Simulation summary

Task: estimate the rev-vdW-DF2 result for VSn2Pt2S10 (P-3m1).
Answer: formation energy -0.56 eV/atom

Q: What does rev-vdW-DF2 give for GeC (Imm2)?
A: The formation energy is 1.24 eV/atom.

Q: What does MACE-MPA-0 (machine-learned potential) give for WIr3Ni4 (I4/mmm)?
A: The formation energy is -0.02 eV/atom.

Task: estimate the HSE06 hybrid DFT result for Ti2Fe2Rh2GaAl (P-4m2).
Answer: formation energy -0.67 eV/atom

Q: What does BEEF-vdW give for Ca8Zn6AlCd (Cmmm) (remark: doubtful: it includes the strain energy of another functional's geometry)?
A: The formation energy is -0.26 eV/atom.

Task: estimate the DFT (PBEsol) result for Pt2Cu3Al2 (R3m).
Answer: formation energy -0.22 eV/atom

Task: estimate the DFT-LDA result for TiTe (P-6m2).
Answer: formation energy -0.76 eV/atom

Q: What does HSE06 hybrid DFT give for BiAsSe3 (P21/m) (remark: doubtful: it includes the strain energy of another functional's geometry)?
A: The formation energy is -0.19 eV/atom.

Task: estimate the optB86b-vdW result for Y3RuTl3Ge2 (P-62m) (remark: doubtful: it includes the strain energy of another functional's geometry).
Answer: formation energy -0.44 eV/atom

Task: estimate the PET-MAD-S 1.6 (machine-learned potential) result for ScAuSn (P-6m2).
Answer: formation energy -0.63 eV/atom

In experiments on PtS (P42/mmc), the formation enthalpy is -20.18 kcal/mol (298 K).
Q: What does PET-OMat-S (machine-learned potential) give for PtS (P42/mmc)?
A: The formation energy is -0.44 eV/atom.

Task: estimate the BEEF-vdW result for WGa12 (Im-3) (remark: doubtful: this method may have relaxed the cell to another structure than the given one).
Answer: formation energy 0.02 eV/atom